First-principles data

TiTa₂IrCo₈ (Cm), +2% biaxial strain in the (001) plane
functional: RPBE
D(E) averaged from about 0.4 eV below to about 0.4 eV above EF: 1.218 states/eV per atom

Si8CGe7 (Amm2), +2% uniaxial strain along [100], other dimensions held
functional: GGA-PBE
D(E) averaged from about 0.4 eV below to about 0.4 eV above EF: 0.066 states/eV per atom